P21/c-phase Hf0.5Zr0.5O2 with 12.5% of cation sites Al, 6.25% of cation sites Si and 3.12% of O sites vacant to compensate charge, cell and ions relaxed to zero stress, single Hf13Zr13Al4Si2O62 SQS cell by r²SCAN+rVV10 -> mean Born effective charge on Al atoms 3.27 e, mean Born effective charge on Hf atoms 5.06 e, mean Born effective charge on Zr atoms 5.13 e, mean Born effective charge on Si atoms 3.67 e, mean Born effective charge on O atoms -2.47 e
α-AlF3(01-12) with one added AlF3 unit, ligand transfer F* + AlCl(CH3)2 → CH3* + AlFCl(CH3), which hands CH3 to the added Al atom (originally bonded to 5 F), 1.92 nm² cell by ωB97M-V//r²SCAN+rVV10 (remark: not checked against measurements) -> initial-state adsorption energy E_ads (negative values indicate binding) -2.21 eV, net reaction energy including product desorption, relative to the separated reactants -0.18 eV, reaction energy from the separated reactants to the adsorbed products, before desorption -0.48 eV, reaction energy of the product desorption step 0.29 eV
elementary step Mo(C6H6)2* → Mo(C6H6)* + C6H6* over Mo(110) in the presence of 4.6 preadsorbed NH species per nm², slab area 1.75 × 10⁻¹⁴ cm² per cell by harmonic transition-state theory on optB88-vdW//rev-vdW-DF2 (remark: the same calculation in rev-vdW-DF2 missed its lab check on clean surfaces' barriers; any barrier to entering the layer is left out; the saddle is mainly another motion than the bond's breaking; may be too fast, as any rise to the separated fragments isn't counted) -> log10(s_r) at 300 °C, with s_r the reactive sticking coefficient without blocking by the layer -0.8
the gas-phase reaction Nb(OiPr)5 + H2O → Nb(OH)(OiPr)4 + iPrOH by r²SCAN-D4//PBE0-D3(BJ) (remark: not checked against measurements) -> ΔrH(298 K) 7.6 kJ mol⁻¹
a-In–Ga–Zn–O with cation ratio In:Ga:Zn = 1:3:2, O atom (bonded to 3 Ga; 2.85 Å from the defect) at an O vacancy holding two H (charge +2; as one H on metal and a hydroxyl; the missing O was bonded to 1 In, 1 Ga and 2 Zn; nearest metals Ga at 1.7 Å, Zn at 2.1 Å, Zn at 2.3 Å, In at 2.8 Å and Ga at 3.5 Å) by DFT (r2SCAN) (remark: such values missed their lab check; a learned potential made the glass) -> oxygen-17 quadrupolar coupling C_Q 6.23 MHz, asymmetry parameter η of the electric field gradient tensor 0.41
Ga(OH)2(H2O)-OSi(OH)3 + OH⁻ reaction in water (Ga–O bond breaking, Ga silicate cluster model), reactants plus 3 explicit H2O, etchant conc. 1 M, hydrolysis route by ωB97M-V/SMD//B3LYP-D4 (remark: this method missed its lab check; includes the metal's uptake of water; the metal may hold too few waters; forms with a further bridge, which can be much lower, were left out) -> G(reactant complex) − G(separated reactants) at 25 °C -71.7 kJ mol⁻¹, Gibbs energy of the transition state relative to the separated reactants (Ga-O breaks and 2 H transfers, 25 °C) -4.6 kJ/mol, Gibbs free energy of the product complex relative to the separated reactants at 25 °C -55.7 kJ mol⁻¹
V_O near the interfaces of a HfO2/SiO2 bilayer on Si(001), 0.1 Å into the amorphous HfO2 from interface 2, the first interface of SiO2 with HfO2, at a site bonded to 2 Hf + 1 Si by DFT (r2SCAN) (remark: one site in one model; the glass itself may hold the carrier; a nearby site is lower; a lower state of another sort isn't counted; the defect moves or rebonds away from this site; includes a wider rearrangement of the stack; not converged with the cell's size; a lower structure may be missing; the same calculation in HSE06 missed its lab check) -> thermodynamic transition level ε(+2/0) relative to the Si valence band maximum 0.62 eV
aqueous cleavage of the Sn-O bond of Sn(OH)3-OGa(OH)2(H2O) (a cluster model of an oxide of In, Ga, Zn or Sn, such as IGZO or ITO) by HCl, 3 more waters included explicitly, 1 mol dm⁻³ etchant with its components already associated, metal first takes up the new ligand by ωB97M-V/SMD//B3LYP-D4 (remark: this method missed its lab check; includes the metal's uptake of water; the metal may hold too few waters; forms with a further bridge, which can be much lower, were left out) -> G(reactant complex) − G(separated reactants) at 25 °C -87.2 kJ mol⁻¹, ΔG of TS1 for Sn-Cl bond formation at 25 °C with respect to the separate reactants -49.6 kJ mol⁻¹, Gibbs free energy of the first intermediate (bond intact, new non-water ligand on the metal) relative to the separated reactants at 25 °C -76.5 kJ mol⁻¹, Gibbs free energy of TS2 (2 H transfers) relative to the separated reactants at 25 °C -64.0 kJ mol⁻¹, relative Gibbs energy ΔG of INT2 (bond uncleaved, incoming non-water group bound to the metal, 25 °C, separated reactants as zero) -107.9 kJ mol⁻¹, relative Gibbs energy of TS3 (Sn-O scission, 25 °C, separated reactants = 0) -56.1 kJ mol⁻¹
borophosphosilicate glass with three B and two P to 14 Si (modelled as Si28B6P4O75), reaction Si-O + HF → Si-F + H-O of one molecule with one Si-O bond, at one 1.61 Å bond picked for a low product, with the attacked Si bonded to 4 O, and the leaving O to 1 B and 1 Si at an angle of 130° to the bond by transition-state theory on r²SCAN+rVV10 (remark: not checked against measurements; the glass is a bond-switching model; no tunnelling or back reaction) -> log10 of the pre-exponential factor in s⁻¹ at 25 °C, including the zero-point contribution 13.8, log10(k/s⁻¹) at 400 °C, with the molecule already next to the bond 2.3, lg r at 400 °C (reaction frequency r per bond in s⁻¹, gas uptake equilibrated at 1 bar) -2.7, log10 of the pre-exponential factor in s⁻¹ at 400 °C, including the zero-point contribution 13.0, log10(k/s⁻¹) at 900 °C, with the molecule already next to the bond 6.6, lg r at 900 °C (reaction frequency r per bond in s⁻¹, gas uptake equilibrated at 1 bar) 0.9
step in which adsorbed CCHCH(O)CHCHC and adsorbed O react to give adsorbed CCHCHC(O)CHC and adsorbed OH on Ru(10-15) by r²SCAN+rVV10//rev-vdW-DF2 (remark: not checked against measurements) -> energy change of the surface reaction, each species adsorbed on its own -0.37 eV
bare Cu(111) slab, surface Cu atom (bonded to 9 Cu, and to O of the adsorbate; 0.1 Å above the adsorbate-free surface's top heavy atom; one of 5 alike) beside reacted Ge(OMe)4 (split into C3H9GeO3 (on Cu) and CH3O (on Cu)), adsorption density 1.14 nm⁻² by r²SCAN on r²SCAN+rVV10 geometries (remark: other products may be lower) -> ground-state partial charge on Cu from Bader analysis 0.17 e, Cu Bader charge (core-hole state, incl. hole charge) 0.68 e, range of initial-state Cu 2p3/2 core-level shifts among like atoms (max − min) 0.18 eV
Si-O bond breaking by H2O, with assistance from H2SO4, in the water-solvated Si(OH)3-OSi(OH)3 cluster model of SiO2, 3 additional explicit water molecules, 1 M preassociated etchant, associative pathway by ωB97M-V/C-PCM//B3LYP-D4 (remark: this method missed its lab check; in ωB97M-V/SMD it lies below a neighboring minimum, so is no barrier from that side) -> ΔG of TS1 for Si-O bond formation at 25 °C with respect to the separate reactants 51.2 kJ mol⁻¹